Computed values

Q: What does SevenNet-0 (machine-learned potential) give for rhombohedral Zn<sub>2</sub>CdBeS<sub>4</sub> (R3m)?
A: The frequency of the lowest Γ-point optical mode (negative values denote imaginary frequencies) is 46.33 cm⁻¹.

Q: What does PET-OMat-S (machine-learned potential) give for SrRuO3 (I4/mcm)?
A: The frequency of the lowest Γ-point optical mode (negative values denote imaginary frequencies) is -81.28 cm⁻¹.

Q: What does r²SCAN give for cubic La<sub>3</sub>ZnO (Pm-3m)?
A: The frequency of the lowest Γ-point optical mode (negative values denote imaginary frequencies) is 54.08 cm⁻¹.

Q: What does PET-OMat-S (machine-learned potential) give for rhombohedral Sc<sub>2</sub>N (R-3m)?
A: The frequency of the lowest Γ-point optical mode (negative values denote imaginary frequencies) is 45.54 cm⁻¹.

Task: estimate the MACE-MPA-0 (machine-learned potential) result for orthorhombic MgSbS (Pmn2<sub>1</sub>).
Answer: frequency of the lowest Γ-point optical mode (negative values denote imaginary frequencies) 34.49 cm⁻¹

Task: estimate the HISS result for tetragonal IrRh<sub>2</sub>Sb (I4/mmm) (remark: doubtful: the k-mesh, or the interpolation on it, may be too coarse).
Answer: frequency of the lowest Γ-point optical mode (negative values denote imaginary frequencies) -179.6 cm⁻¹

Task: estimate the GGA-PBEsol result for orthorhombic CdCu<sub>2</sub>SiS<sub>2</sub>Te<sub>2</sub> (Fmm2) (P = 2 GPa).
Answer: frequency of the lowest Γ-point optical mode (negative values denote imaginary frequencies) 33.75 cm⁻¹

Q: What does r²SCAN give for tetragonal Cd<sub>4</sub>MgS<sub>5</sub> (I-4)?
A: The frequency of the lowest Γ-point optical mode (negative values denote imaginary frequencies) is 60.20 cm⁻¹, the average κ<sub>L</sub> at 300 K is 7.988 W/m-K, the basal-plane (⊥ c) lattice thermal conductivity at T = 300 K is 8.281 W/m-K, the lattice thermal conductivity κ<sub>L</sub> along c at 300 K is 7.403 W/m-K and the directionally averaged lattice thermal conductivity at 300 K without isotope scattering is 8.183 W/m-K.

Task: estimate the r²SCAN+D3(BJ) result for CsRbScInO4 (P2/m) (on the lattice of CsRbTlInO4).
Answer: frequency of the lowest Γ-point optical mode (negative values denote imaginary frequencies) 57.87 cm⁻¹, ε<sub>∞</sub> (isotropic average) 3.998 and direction-averaged n(0) 2.000

Task: estimate the PET-MAD-S 1.6 (machine-learned potential) result for Al5B2P2N5 (R3m).
Answer: frequency of the lowest Γ-point optical mode (negative values denote imaginary frequencies) 65.72 cm⁻¹

Q: What does GGA-PBEsol give for orthorhombic PtScMg (Cmcm)?
A: The frequency of the lowest Γ-point optical mode (negative values denote imaginary frequencies) is 67.71 cm⁻¹.

Task: estimate the GGA-PBEsol result for trigonal Zn<sub>2</sub>MgS<sub>3</sub> (P3m1).
Answer: frequency of the lowest Γ-point optical mode (negative values denote imaginary frequencies) 59.70 cm⁻¹

Task: estimate the GGA-PBEsol result for orthorhombic AlGaCuIr (Cmme).
Answer: frequency of the lowest Γ-point optical mode (negative values denote imaginary frequencies) 69.85 cm⁻¹, electron-phonon coupling parameter 0.174 and mean free path of electrons at 300 K 41.85 nm

Task: estimate the BLYP+U result for trigonal MgBe<sub>3</sub>S<sub>3</sub>Se (P3m1).
Answer: frequency of the lowest Γ-point optical mode (negative values denote imaginary frequencies) 81.64 cm⁻¹, ε<sub>∞</sub> (isotropic average) 4.928, direction-averaged n(0) 2.220 and extraordinary minus ordinary refractive index 0.010

Q: What does r²SCAN give for rhombohedral Cd<sub>3</sub>BeS<sub>2</sub>Se<sub>2</sub> (R3m) ((10-10) in-plane biaxial strain of +1%, no out-of-plane cell relaxation)?
A: The frequency of the lowest Γ-point optical mode (negative values denote imaginary frequencies) is 30.75 cm⁻¹.

Task: estimate the GGA-PBEsol result for Ba2RuGaO6 (Fm-3m) (remark: not the ground state).
Answer: frequency of the lowest Γ-point optical mode (negative values denote imaginary frequencies) 128.4 cm⁻¹